DFT results

According to HSE06, the (010) surface of Cd2HgTe3 in Imm2 (6.9 Å film) has an ionization potential of 5.46 eV.
According to PBEsol, the (110) surface of TiMnCoGe in F-43m (4.1 Å film) has a magnetization M of 0.43 μB/atom.
According to BLYP, In3GaSe4Te4 in P1 has a calculated bandgap of 0.63 eV.
According to MACE-MPA-0 (machine-learned potential), the (100) surface of CaNiSiGe2 in I4mm (6.3 Å film) has a γ_surf of 0.75 J m-2.
According to PET-OMat-S (machine-learned potential), CaY2Au2CuIn3 in Amm2 (remark: without LO-TO splitting) has a highest optical phonon frequency at Γ of 188 1/cm.
At the optB86b-vdW level, AgLiCdSiSe4 in I-4 shows a heat of formation of -0.55 eV per atom.
At the PBEsol level, As-site Si in CdSnPAs in I2_12_12_1 (1 in every 10 substituted) (remark: doubtful: it relaxed to a cell whose proportions differ from the given one's by over 8%) shows a calculated E_gap (HOMO-LUMO) of 0.000 eV.
According to LDA, Ag3Sn in Imm2 has a density of states N(E) averaged over approximately EF ± 0.2 eV of 0.301 states/eV per atom and a mean carrier speed at the Fermi energy of 9.859 10⁵ m/s.
At the HSE06 level, a Pt4Ag5(110) slab in I4/mmm (t_film = 12.0 Å) shows a density of states N(E) averaged over approximately EF ± 0.2 eV of 0.366 states/eV per atom.
At the PBEsol level, RuRh4 in I4/m shows a lowest optical phonon frequency at Γ (imaginary shown as negative) of 182.4 1/cm.
According to optB86b-vdW, MoGe2 in P6_222 (remark: doubtful) has a refractive index n (λ = 589 nm) of 4.929.
According to PBEsol, Ni-site Pd (4-fold site) in Sr2RhNi3Sb4 in C222 (1 in every 9 substituted) has a density of states N(E) averaged over approximately EF ± 0.4 eV of 0.598 states/eV per atom.